First-principles data

| compound | symmetry | system | method | remark | result |
|---|---|---|---|---|---|
| decomposition of chemisorbed or physisorbed CH3C(CH2)NCCHN to surface-bound CH3C(CH)NCCHN and H on Co/Si-terminated CoSi2(110) | - | - | rev-vdW-DF2 | not checked against measurements | ΔE_rxn (species adsorbed separately) -0.07 eV |
| a 6-atom In cluster on W(110), with half a layer of O in threefold hollows (2×1) | - | lowest form found, unreacted with the surface | r²SCAN+rVV10 | this method missed its lab check; a larger cell may hold a lower, longer shape; the flat form isn't level | −E_form per atom of the adsorbed cluster, relative to isolated adatoms (positive = stable) 0.04 eV; E_detach (one atom to an isolated adatom) 0.09 eV; E_bind per atom, free-atom reference (positive = stable) 2.79 eV; splitting energy into 4-atom + 2-atom adsorbed clusters -0.14 eV; splitting energy into 3-atom + 3-atom adsorbed clusters -0.31 eV |
| WCl5 on anatase TiO2(101) after fluorination to 5.2 terminal and 5.2 bridging F per nm² | - | molecular adsorbate, areal density 0.86 nm⁻² | rev-vdW-DF2//r²SCAN+rVV10 | not checked against measurements; the gap nearly closes, so it's sensitive to the cell and method | binding energy to the surface (negative if bound) -1.02 eV |
| individual Mn atom on an uncovered NiAl(110) substrate | - | - | r²SCAN+rVV10 | - | shortest distance to an Ni atom at the most stable adsorption site 2.40 angstrom; height above the topmost atom of the clean surface at the most stable adsorption site 1.78 angstrom; net Bader charge at the lowest-energy adsorption site 0.44 e; adatom local spin magnetic moment, magnitude, by Hirshfeld analysis at the energetically most favourable site 4.61 μB |
| In-Ga-Zn oxide (amorphous, 1:3:2 metal atomic ratio) | - | Zn atom (neighbours O at 1.90, 1.95, 2.00 and 2.03 Å; nearest metal Zn at 2.88 Å; 3.94 Å from the defect) at interstitial H (charge +1; as a hydroxyl; nearest metals Zn at 2.3 Å, Ga at 2.3 Å, Zn at 2.8 Å, Ga at 2.9 Å and Ga at 3.0 Å) | LAK ΔSCF on r²SCAN geometries | not checked against measurements; a learned potential made the glass; includes a lasting rearrangement of the glass; without the cell's charged background, about 0.2 eV higher per unit of positive charge | core-electron binding energy shift ΔCEBE of Zn 2p from the Zn mean in the defect-free film 0.30 eV |
| AlN | - | vacancy-Si pair (Vac_Al–Si_Al), spin state with total moment 3 μB for defect charge +1 and 2 μB for defect charge 0 | r²SCAN | the spin is unsure; such values missed their lab check | FWHM at 0 K of the luminescence from electron capture by a centre of charge +1 0.44 eV |
| Zn solute at the Σ = 7 (111) twist boundary in face-centred cubic Cu | - | solute coverage 0.86 atoms/nm² | r²SCAN | this method missed its lab check | impurity segregation energy at its preferred segregation site, relative to its preferred site in bulk copper (negative if bound) -0.06 eV |
| diamond (C) | - | B–vacancy pair (Vac_C–B_C), spin state with total moment 1 μB for defect charge -2 and 0 μB for defect charge -3 | HSE06 | the pair isn't bound at some charges; an unsure charge correction | ΔQ in the one-dimensional configuration coordinate diagram (-2/-3) 0.68 amu^½ Å; max. atomic displacement, -2/-3 0.14 angstrom |
| protolytic elimination of HI from Hf(NH2)2I2 + NH3 to form Hf(NH2)3I in the gas phase | - | - | CCSD(T)//ωB97X-D3(BJ) | the same calculation in ωB97M-V missed its lab check on transition metals' reaction enthalpies | ΔrH(298 K) 78.0 kJ mol⁻¹ |
| ordered Ga0.75Al0.25P | P-43m, no. 215 | Al-site Pb, atomically ordered alloy | HSE06 | this method missed its lab check on levels | PL FWHM (300 K, hole capture, initial charge 0) 0.30 eV |
| α-quartz SiO2 | P3221 | F on O's site next to Hf on Si's site, charge 0, spin 1/2, about C1 symmetry, nucleus: O with 2 Si at 1.62 Å, 1.62 Å from the atom with the most spin, the lower in isotropic coupling's size of 2 such | DD-PBE0 on HSE06 geometries | this charge is never the stable one | Fermi contact hyperfine coupling a_iso of ¹⁷O -43.3 MHz; uniaxial hyperfine constant b of the oxygen-17 nucleus (A∥ = a + 2b) -4.06 MHz; quadrupolar coupling constant χ of oxygen-17 -5.65 MHz; local spin population from Voronoi analysis 0.028 electrons |
| a-InGaZnO4 | - | reaction Zn-O + NH3 → Zn-NH2 + H-O of one molecule with one Zn-O bond, attack on Zn in one ZnO4 unit, breaking a representative 2.01 Å bond to O with 2 Zn and 2 In neighbors at 107°, 118° and 127° to that bond | PBE0-D3(BJ) on r²SCAN+rVV10 geometries | a learned potential made the glass | theoretical E_LUMO − E_HOMO at Γ for the starting cell without the molecule 3.42 eV; theoretical HOMO–LUMO gap of the reactant-complex cell at Γ 3.31 eV |